When In₅AsSb₄ in R-3m, No. 166 (at p = 4 GPa) is calculated with r2SCAN, the cell parameter a is 4.137 Å, the lattice parameter c is 51.77 Å, the density ρ is 7.373 g/cc, the avg. NN distance rNN is 2.921 Å, the minimum distance from Sb to its nearest neighbors is 2.951 Å and the maximum first-shell bond length around antimony is 3.007 Å.
When PdZr₆Se₂ in P-62m, No. 189 (at p = 10 GPa) is calculated with r2SCAN+SOC, the average volume per atom is 18.8 Å³ per atom.
We ran LDA on Ag₂Si₃ in P6₃/mmc, No. 194 (cell parameters taken from Ag₂Ge₃) and found that its density of states within about 0.2 eV of the Fermi energy is 0.392 states/eV per atom.
We ran GFN1-xTB (tight binding) on karrooite (MgTi2O5) in Cmcm (-1.6% biaxial strain in the (010) plane) (remark: doubtful) and found that its average electron effective mass is 2.20 mₑ.
We ran WC on TaHf₂Si₂ in P4/mbm, No. 127 and found that its density of states within about 0.2 eV of the Fermi energy is 0.378 states/eV per atom.
We ran PBEsol on Al₆Ag₅ in Immm, No. 71 (at p = 3 GPa) and found that its density of states within about 0.4 eV of the Fermi energy is 0.311 states/eV per atom.
When CuAg₆ in C2/m, No. 12 is calculated with PBEsol, the calculated electronic band gap is 0.00 eV.
We ran HSE06 on Sc₄CSeS₂ in Imma, No. 74 (Imma-ordered, unlike-pair fraction 46%) (remark: doubtful: it includes the strain energy of another functional's geometry) and found that its ΔE relative to the Cmmm configuration is 64.35 meV atom⁻¹.
We ran HSE06+D3 on C₆H₁₂Bi₂O₈ in P-1, No. 2 and found that its average volume per atom is 12.0 Å³ per atom.
We ran Stillinger-Weber (force field) on Zn6SSe2Te3 in Pm and found that its compression modulus is 79 GPa.
When Ga₄InP₂As₃ in Imm2, No. 44 (-1.5% (001) biaxial strain) is calculated with r2SCAN, the average electron effective mass is 0.08 mₑ.
We ran LDA on ZnNaSeH in R-3m, No. 166 and found that its formation enthalpy is -0.63 eV per atom.
We ran rVV10 on C₃H₆NSb in C2/c, No. 15 (at p = 2 GPa) and found that its calculated electronic band gap is 3.24 eV.
We ran PBEsol on Pb₂NiBa in Cmcm, No. 63 (uniaxial [100] strain of -1%) and found that its density of states within about 0.2 eV of the Fermi energy is 0.685 states/eV per atom, its elastic strain energy is 0.473 meV atom⁻¹ and its stress along the uniaxial loading direction (positive for tension) is -0.553 GPa.
We ran HSE06 on CoSe₂ in C2/m, No. 12 (at p = 6 GPa) and found that its density of states within about 0.2 eV of the Fermi energy is 0.146 states/eV per atom.
When MgZn5O6 in C222 (+1.6% biaxial strain in the (010) plane) is calculated with rigid-ion Morse (force field), the average volume per atom is 11.8 Å³ per atom.
We ran PBEsol+D3(BJ) on CSe₂ in P4₂/mnm, No. 136 (at p = 1 GPa) and found that its calculated direct band gap is 2.156 eV.
We ran r2SCAN on TaZr₅ in P-62m, No. 189 and found that its density ρ is 7.846 g/cc, its avg. NN distance rNN is 3.089 Å, its cell parameter a is 5.525 Å, its lattice parameter c is 5.100 Å and its average distance from the Zr site to its 12 nearest neighbors is 3.174 Å.
We ran rev-vdW-DF2 on Au₃Ta₅ in P4/mmm, No. 123 and found that its density of states within about 0.2 eV of the Fermi energy is 0.642 states/eV per atom.
We ran HSE06+D3(BJ) on SnH3BCl5NSi in P21/m and found that its calculated electronic band gap is 6.20 eV.
When Zn₂BaO₃ in Immm, No. 71 (cell parameters taken from SrZn₂O₃) is calculated with BLYP, the calculated direct band gap is 2.347 eV.
We ran r2SCAN+rVV10 on Y4RuNi3 in I4/mmm and found that its calculated electronic band gap is 0.00 eV.
When MnLaNP in P4/nmm, No. 129 (-1.5% (001) biaxial strain) is calculated with PBEsol, the elastic strain energy is 6.383 meV atom⁻¹ and the mean in-plane normal stress in the tension-positive convention is -5.125 GPa.
When RuRhFe2P4 in Pm is calculated with PBEsol, the average volume per atom is 12.2 Å³ per atom.